DFT results

Calculations on In in dilute solid solution in ScTi₂N₃ (Immm, no. 71) with r²SCAN yield an In solution energy E_sol of 2.45 eV, an enthalpy of solution of In at saturation of 2.45 eV and a misfit volume of In of 7.0 Å³.
With r2SCAN+U, we obtain for Fe₂B₂O₅ (P1̄, no. 2) a total magnetic moment per atom of 0.00 Bohr magnetons per atom.
Calculations on the (0001) Nd₂TeS₂ surface (P3̄m1, no. 164) with HSE06, as a correction to r2SCAN+rVV10 (remark: about 0.5 eV less on a face of like energy; 4f levels left out) yield a HSE06 ionization potential of the most stable surface of 6.16 eV and an electron affinity (EA) from the HSE06 hybrid functional of 3.79 eV.
Calculations on the (100) surface of Pd3Bi (Pmma) with RPA, on RPBE's structures yield an OH adsorption energy (RPA) of 0.58 eV, an E_ads(O) from the RPA of 1.57 eV and an atomic oxygen adsorption energy minus OH adsorption energy within the random-phase approximation (RPA) of 0.99 eV.
With r²SCAN, we obtain for TiFe₂Al₅ (I4/mmm, no. 139) a cell volume per atom of 14.1 Å³ per atom.
Calculations on the (100) surface of Mg2Pb2As3P (C2) with r2SCAN+rVV10 yield a surface energy per unit area of 0.63 J m⁻².
With r²SCAN, we obtain for the (110) Ta₃Al₂C surface (P4₁32, no. 213) an adsorption energy E_ads of F at the r2SCAN level of -2.601 eV.
Calculations on BaSm2Te4 (Pnma) with r²SCAN yield a ΔHf of -1.86 eV/atom.